Computed values

## orthorhombic ordered K₀.₅Rb₀.₅MgAgTe₂ (C222)
HSE results
enthalpy of formation: -0.90 eV atom⁻¹

## KSnH (Ama2)
HSE results
enthalpy of formation: -0.19 eV atom⁻¹

## rhombohedral ordered Mg₁.₅Zn₀.₅SiS₄ (R3̄m)
AM05 results
remark: doubtful: it includes the strain energy of another functional's geometry
enthalpy of formation: -0.83 eV atom⁻¹

## monoclinic ordered Mg₂Pd₃Sb₀.₅As₀.₅ (C2/m)
HSE results
enthalpy of formation: -0.79 eV atom⁻¹

## tetragonal HfZr₄Zn (P4/mmm)
TM results
remark: doubtful: it includes the strain energy of another functional's geometry
enthalpy of formation: -0.06 eV atom⁻¹

## trigonal TiPt₂Se₄Te₂ (P3̄m1)
GGA-PBEsol results
remark: doubtful: it includes the strain energy of another functional's geometry
enthalpy of formation: -0.62 eV atom⁻¹

## tetragonal ordered TlAl₀.₅Ga₀.₅S₂ (I4̄2m)
GGA-PBEsol results
enthalpy of formation: -0.70 eV atom⁻¹

## monoclinic MoRu (P2₁/m)
SCAN results
remark: doubtful: it includes the strain energy of another functional's geometry
enthalpy of formation: 0.16 eV atom⁻¹

## triclinic ordered BeBr₁.₅I₀.₂₅Cl₀.₂₅ (P1)
SevenNet-l3i5+D3(BJ) (machine-learned potential) results
enthalpy of formation: -1.18 eV atom⁻¹

## hexagonal Ti₄InSnC₂ (P6̄m2)
DFT-LDA results
remark: doubtful: it includes the strain energy of another functional's geometry
enthalpy of formation: -0.79 eV atom⁻¹

## orthorhombic Y₂Sc₂InN₅ (Immm)
HSE results
enthalpy of formation: -1.51 eV atom⁻¹

## trigonal TiMo₃C₂N₂ (P3̄m1)
mBEEF results
remark: doubtful: it includes the strain energy of another functional's geometry
enthalpy of formation: -0.39 eV atom⁻¹

## NbB4 (P63/mmc)
r²SCAN results
enthalpy of formation: -0.23 eV atom⁻¹

## tetragonal LaZnPO (P4/nmm)
GGA-PBEsol results
enthalpy of formation: -1.94 eV atom⁻¹

## monoclinic AuAgSn₄ (P2/m)
HSE results
enthalpy of formation: 0.03 eV atom⁻¹

## Cu3Ni (Pmm2)
DFT-LDA results
remark: doubtful: it includes the strain energy of another functional's geometry
enthalpy of formation: 0.03 eV atom⁻¹

## cubic MgTiAuPd (F4̄3m)
r²SCAN results
enthalpy of formation: -0.56 eV atom⁻¹

## monoclinic CsAgF₅ (C2/m)
WC results
remark: doubtful: it includes the strain energy of another functional's geometry
enthalpy of formation: -1.52 eV atom⁻¹

## monoclinic ordered Sn₀.₅Ge₀.₅S (Cm)
DFT-LDA results
remark: doubtful: it includes the strain energy of another functional's geometry
enthalpy of formation: -0.43 eV atom⁻¹

## MgGa2SnAs4 (I-42m)
DFT-LDA results
remark: doubtful: it includes the strain energy of another functional's geometry
enthalpy of formation: -0.29 eV atom⁻¹

## MgZnGa (I4mm)
SCAN+rVV10 results
enthalpy of formation: -0.05 eV atom⁻¹

## rhombohedral Al₆GaSb₃As₄ (R3m)
SevenNet-l3i5 (machine-learned potential) results
enthalpy of formation: -0.31 eV atom⁻¹

## Li2Au2TiS4 (I-42m)
r²SCAN results
enthalpy of formation: -0.99 eV atom⁻¹

## trigonal SnInPSe (P3m1)
r²SCAN+rVV10 results
enthalpy of formation: -0.30 eV atom⁻¹

## orthorhombic ordered LaNi₄Si₀.₅Ge₀.₅ (Immm)
HSE results
enthalpy of formation: -0.48 eV atom⁻¹

## inverse perovskite Sc₃InN
MACE-MPA-0 (machine-learned potential) results
enthalpy of formation: -1.15 eV atom⁻¹

## Hf3Ti2In (Cmmm)
MS-PBEl results
enthalpy of formation: -0.10 eV atom⁻¹

## In2AlGaTe4 (I-42m)
WC results
enthalpy of formation: -0.31 eV atom⁻¹

## monoclinic Pb₂TeBrCl (C2/m)
rSCAN results
remark: doubtful: it includes the strain energy of another functional's geometry
enthalpy of formation: -0.93 eV atom⁻¹

## Pd7Te (Fm-3m)
PET-MAD-S 1.6 (machine-learned potential) results
enthalpy of formation: -0.12 eV atom⁻¹

## monoclinic HfSn₂Se₅Te (Cm)
r²SCAN+SOC results
remark: doubtful: it includes the strain energy of another functional's geometry
enthalpy of formation: -0.69 eV atom⁻¹

## In2Al2AsBi3 (P-4m2)
PET-OMAD-S (machine-learned potential) results
enthalpy of formation: 0.01 eV atom⁻¹